Calculated properties

hydroxylated monoclinic HfO2(-111), with 2.3 terminal OH and 2.3 bridging OH per nm², band of the S-O stretch of O bonded to S (one mode per cell) at the reacting site after the step OH* + MeSO3H → O3SMe* + H2O, 1.3 nm² cell | rev-vdW-DF2 (remark: the product may have lower forms) | mean bond length ⟨r⟩ of the stretching bonds 1.459 Å
ZrSSe/SnSe₂ heterobilayer (top/bottom) in AbC/AcB stacking, upper layer Se-Zr-S bottom to top, atomic planes listed from the bottom, A/B/C for anions, layers strained to share one in-plane unit cell | rev-vdW-DF2 (remark: not checked against measurements) | potential step (top vacuum minus bottom vacuum) 110.4 mV | ω_shear (rigid layers) 12.8 cm-1 | wavenumber of the rigid-layer breathing mode 30.8 cm-1
Rh(C2H4)2Cp adsorbed on Rh(211) precovered with 7.3 CO per nm², supercell area of 1.78 nm² | rev-vdW-DF2 | nearest-neighbor distance from adsorbate Rh to surface Rh 2.78 Å | shortest C–Rh bond length between adsorbate and surface 2.12 Å | longest rhodium-carbon bond length in the adsorbate 2.20 Å | r_max(C–C), adsorbate-internal bonds 1.48 Å
a free-standing (100) film of 8 cation layers cut from tetragonal (P42/nmc) Hf0.5Zr0.5O2, indexed on a 3.6 × 3.6 × 5.2 Å cell, Hf and Zr in alternate planes, with 3 NH3 taken up on each face per 37 Å² cell | r2SCAN+rVV10 (remark: not checked against measurements) | cation interlayer distance d_1,2, counted from the surface and averaged over the two sides of the slab 1.528 Å | cation interlayer distance d_2,3, counted from the surface and averaged over the two sides of the slab 1.976 Å | cation interlayer distance d_3,4, counted from the surface and averaged over the two sides of the slab 1.698 Å | cation interlayer distance d_4,5, counted from the surface and averaged over the two sides of the slab 1.874 Å
h-BN (P63/mmc), N on B's site next to interstitial H, at the measured lattice, charge -2, spin 1/2, about C1 symmetry, nucleus: B with 4 N at 1.48 to 1.51 Å, 1.5 Å from the atom with the most spin | HSE (remark: in a test radical the isotropic part was over 25% off the all-electron value) | ¹¹B Fermi contact term A_iso -12.8 MHz | b(¹¹B) (A∥ = a + 2b) 2.28 MHz
molybdenum (Im-3m), ordered Be-for-Mo substitution (1 per 16 Mo sites), Mo₁₅Be (Pm-3m), neutral cell, [100] uniaxial tension with lateral and shear stresses relaxed | r²SCAN | dilatation at 13.8% applied strain in tension 4.8 % | dilatation at 15% applied strain in tension 4.7 %
amorphous indium-zinc oxide (1:5 In:Zn), Zn atom (bonded to 4 O; 3.43 Å from the defect) at an O vacancy holding one H (charge +1; as H on metal; the missing O was bonded to 1 In and 3 Zn; nearest metals Zn at 2.0 Å, Zn at 2.2 Å, In at 2.6 Å, Zn at 2.7 Å and Zn at 3.2 Å) | r²SCAN (remark: such values missed their lab check; a learned potential made the glass) | nuclear quadrupole coupling constant C_Q of ⁶⁷Zn -10.6 MHz | quadrupole asymmetry parameter η 0.35
BAs (space group F-43m) doped with Si to 1.1×10²¹ cm⁻³ (3.12% substitution of B), ordered array of charge-neutral dopants, undoped r2SCAN cell parameters, dopant point group -43m | r²SCAN (remark: not checked against measurements) | average first-shell distance around silicon 2.273 Å | shift of Si away from its nominal lattice site 0.00 Å | average bond length of the replaced host atom before doping 2.072 Å
gas-phase reaction between Si(CH₃)₄ and GeH₂ yielding the insertion product CH₃GeH₂Si(CH₃)₂CH₃ | ωB97M-V//ωB97X-D3(BJ) | quantum tunnelling correction factor at 100 °C from the Eckart model for the highest transition state 1.1 | quantum tunnelling correction factor at 200 °C from the Eckart model for the highest transition state 1 | quantum tunnelling correction factor at 300 °C from the Eckart model for the highest transition state 1 | quantum tunnelling correction factor at 400 °C from the Eckart model for the highest transition state 1
Si₂H₆* → 2 SiH₃* at the Ni/Si-terminated NiSi(111) surface covered beforehand by 8.6 CO per square nanometre, supercell area of 1.16 nm² | RPBE//rev-vdW-DF2 (remark: not checked against measurements; the surface itself rearranges; the layer rearranges into a higher form than its reference, and a lower one may exist) | ΔEr (each adsorbed species calculated separately) 0.03 eV
amorphous In-Ga-Zn oxide (In:Ga:Zn = 3:2:1), Zn atom (bonded to 4 O; 3.03 Å from the defect) at interstitial H (charge -1; as H on metal; nearest metals In at 1.8 Å, In at 1.9 Å, Zn at 3.0 Å, In at 3.2 Å and Ga at 3.2 Å) | LAK on r2SCAN geometries (remark: such values missed their lab check; a learned potential made the glass; usually not the lowest form at this charge; includes a lasting rearrangement of the glass) | nuclear quadrupole coupling constant C_Q of ⁶⁷Zn 6.4 MHz
gas-phase ion-pair formation e⁻ + Co(CO)(NO)(py) → Co(CO)(py)⁺ + NO⁻ + e⁻, py: pyridine | PBE0-D3(BJ)//ωB97X-D3(BJ) (remark: not checked against measurements) | thermochemical threshold at 0 K 7.08 eV
bare monoclinic ZrO2(-111), recoil ejection of Zr from the surface, kick along the outward normal to the Zr atom, which has 6 Zr-O bonds to the surface and lies 0.90 Å below the highest atom, 1.33 nm² cell at 0 K, one trajectory after a recoil of 18.23 eV, the departing fragment being the kicked atoms with any ligands that hung on them, less any that have broken away | r2SCAN molecular dynamics | kinetic energy of the departing fragment along the surface normal at t = 8.68 fs 16.38 eV | kinetic energy of the departing fragment along the surface normal at t = 18.25 fs 13.17 eV | kinetic energy of the departing fragment along the surface normal at t = 27.19 fs 10.21 eV | kinetic energy of the departing fragment along the surface normal at t = 39.89 fs 6.45 eV | kinetic energy of the departing fragment along the surface normal at t = 55.11 fs 3.56 eV | kinetic energy of the departing fragment along the surface normal at t = 77.9 fs 1.78 eV
clean Au(111) single-crystal surface, ordered monolayer of the carboxylic acid C8H8O2 (R-COOH → RCOO* + ½ H2, R = benzyl), 3.43 molecules/nm², 1 per cell | optB88-vdW on rev-vdW-DF2 geometries (remark: not checked against measurements; without the herringbone reconstruction) | grafting energy per molecule from the vapour onto the ungrafted surface (favourable when negative) -0.48 eV
reaction Ru(chd)(CO)3* → Ru(cyclo[CH2CHCHCHCHCH])(CO)3* + H* on Al-terminated RuAl(100) precovered with 1.2 chd per nm², 1.61 nm² cell, chd: 1,3-cyclohexadiene | RPBE//rev-vdW-DF2 (remark: it binds differently on the clean surface) | ETS(covered) − ETS(clean), both relative to the gas phase 0.84 eV
oxidation of SiH₂F-SiH₃ (a cluster analogue of silicon) at its Si-Si linkage by H₂O₂ plus NH₃ in aqueous media, 3 additional explicit water molecules, 1 M preassociated etchant, stepwise oxidation | ωB97M-V/C-PCM//B3LYP-D4 (remark: this method missed its lab check; the change with temperature is unreliable) | lg(k/s⁻¹) per bond from Eyring theory at 80 °C and c(preassociated etchant) = 1 mol/L 5.5